Computed values

cleavage of the AsBr₂–Cl bond in gas-phase AsClBr₂ by ωB97M-V//ωB97X-D3(BJ) (remark: not checked against measurements) => BDE(0 K) 3.09 eV